Computed values

pristine GaAs(110), surface Ga atom (bonded to 3 As, and to O of the adsorbate; 0.4 Å below the adsorbate-free surface's top heavy atom) beside intact adsorbed RuO4, adsorbate coverage of 0.74 per nm² / r²SCAN+rVV10 (remark: partly dissociated, with a bond stretched by over 18%; a bond of the surface opens) / minimum Ga–As bond length: 2.43 Å / max. Ga-As bond distance: 2.45 Å / interatomic distance of the Ga-O bond (substrate to adsorbate): 1.89 Å